Simulation summary

[DFT (r2SCAN)] LuMoO4Cl (P-1), +1% biaxial strain in the (001) plane: static k value = 9.2
[DFT (r2SCAN)] MoGe (P4/nmm): mass density = 9.253 g/cm^3, mean NN distance = 2.633 Å, lattice constant a = 3.270 Å, length of lattice vector c = 5.658 Å, mean distance between the germanium site and the 14 closest atoms = 2.885 Å
[vdW-DF2] PdSe2 (P-3m1), on the lattice of PdTe2: minimum optical phonon frequency ω_min at the Γ point (imaginary modes negative) = 93.76 cm^-1
[hybrid DFT (HSE06)] TiCoIrAl (Pmmm): N(E) within ~0.2 eV of EF = 0.207 states/eV per atom, spin polarisation of the electronic states near the Fermi level = 85.80 %, largest local spin magnetic moment μ_spin = 1.612 Bohr magnetons
[DFT (r2SCAN)] YCd2PO6 (R-3): minimum optical phonon frequency ω_min at the Γ point (imaginary modes negative) = 71.29 cm^-1, relative permittivity εr (electronic contribution, averaged over directions) = 4.302, polarization-averaged long-wavelength refractive index = 2.074, ne − no = -0.057
[PET-OMat-S (machine-learned potential)] MnRh2Al3 (P4/mmm) (remark: without LO-TO splitting): highest Γ-point phonon frequency = 381 cm^-1
[hybrid DFT (HSE06)] AgScSO5 (C2/c): calculated minimum vertical band gap = 4.340 eV
[DFT (r2SCAN)] TeSnO4 (P2_13): formation energy per atom = -0.97 eV/atom
[rVV10] ScBrI2 (Cm) (remark: without LO-TO splitting): highest Γ-point phonon frequency = 322 cm^-1
[rVV10] Cu2TeBr6 (R-3), -2.4% uniaxial strain along [1-100]: calculated minimum vertical band gap = 1.027 eV
[DFT-LDA] ordered ZnGa0.5Al0.5 (C2/m), at 16 GPa: N(E) within ~0.2 eV of EF = 0.267 states/eV per atom, mean magnitude of the group velocity on the Fermi surface = 14.15 10⁵ m/s
[DFT (PBEsol)] Pb2SbBr (R-3m): polycrystalline shear modulus in the Voigt-Reuss-Hill approximation = 18.79 GPa, VRH Young's modulus = 48.29 GPa, elastic stiffness constant C11 = 67.17 GPa, elastic stiffness constant C12 = 24.05 GPa, elastic stiffness constant C13 = 28.48 GPa, elastic stiffness constant C33 = 45.06 GPa
[hybrid DFT (HSE06)] PdCu (R-3m): N(E) within ~0.4 eV of EF = 0.306 states/eV per atom
[DFT (r2SCAN)] Zn2Sn2Bi3As (C2): N(E) within ~0.4 eV of EF = 0.078 states/eV per atom, polycrystalline shear modulus in the Voigt-Reuss-Hill approximation = 21.88 GPa, VRH Young's modulus = 56.33 GPa, highest phonon frequency at q = 0 for the cell used in the calculation = 224.0 cm^-1, Hill-averaged Poisson ratio = 0.287, longitudinal acoustic velocity (polycrystalline average) = 3.253 km/s
[DFT (PBEsol)] MgHg2TeSSe (P21) (remark: without LO-TO splitting): highest Γ-point phonon frequency = 329 cm^-1
[AM05] CuSbS (C2/m), at 3 GPa: minimum optical phonon frequency ω_min at the Γ point (imaginary modes negative) = 40.62 cm^-1